Computed values

When Ti2TaMoNb2C6 [C2, #5] (-1.5% biaxial strain in the (001) plane) is calculated with r2SCAN+rVV10+SOC, the DOS near E_F (about ±0.4 eV) is 0.315 states/eV per atom, the E(ε) − E(0) is 9.866 meV atom⁻¹ and the average in-plane normal stress (+ tensile, − compressive) is -10.11 GPa.
When Ba2SrLa3Ca6 [I4mm, #107] (-1.5% biaxial strain in the (110) plane) is calculated with HSE, the DOS near E_F (about ±0.4 eV) is 1.163 states/eV per atom, the E(ε) − E(0) is 1.487 meV atom⁻¹ and the average in-plane normal stress (+ tensile, − compressive) is -0.327 GPa.
We ran TM on PdIn2 [Fm-3m, #225] and found that its DOS near E_F (about ±0.4 eV) is 0.396 states/eV per atom.
When Sr2SnSiGe [Pm] is calculated with optB88-vdW, the DOS near E_F (about ±0.4 eV) is 0.376 states/eV per atom and the maximum zone-centre phonon frequency ω_max of the modelled cell is 320.6 cm⁻¹.
When MgLaAgSi2 [F222] is calculated with HSE, the DOS near E_F (about ±0.4 eV) is 0.318 states/eV per atom.
When ordered MgZn0.25Cd0.75Al [P-43m, #215] is calculated with HSEsol, the DOS near E_F (about ±0.4 eV) is 0.319 states/eV per atom.
When LiCrBr4 [I-4, #82] is calculated with GGA-PBEsol, the DOS near E_F (about ±0.4 eV) is 0.475 states/eV per atom, the maximum zone-centre phonon frequency ω_max of the modelled cell is 348.1 cm⁻¹ and the maximum site-projected spin moment is 2.768 μ_B.
When Ti6TaMoGe4 [C2/m, #12] is calculated with optB88-vdW, the DOS near E_F (about ±0.4 eV) is 0.744 states/eV per atom.
We ran HSE on LaRh2PdB [P4/mmm] and found that its DOS near E_F (about ±0.4 eV) is 0.160 states/eV per atom and its maximum zone-centre phonon frequency ω_max of the modelled cell is 581.0 cm⁻¹.
We ran GGA-PBEsol on Co6ZnGaSn4 [P6/mmm, #191] (on the lattice of Co6ZnGaGe4) and found that its DOS near E_F (about ±0.4 eV) is 0.846 states/eV per atom, its spin polarization around the Fermi energy is -9.53 % and its maximum site-projected spin moment is 0.402 μ_B.
When Rh2PdAuNi4Ge4 [I4mm, #107] is calculated with DFT-LDA, the DOS near E_F (about ±0.4 eV) is 0.323 states/eV per atom.
We ran vdW-DF-cx on Nb6Mo4CoRu [I4/mmm, #139] and found that its DOS near E_F (about ±0.4 eV) is 0.795 states/eV per atom, its spin polarization around the Fermi energy is 1.59 % and its maximum site-projected spin moment is 0.660 μ_B.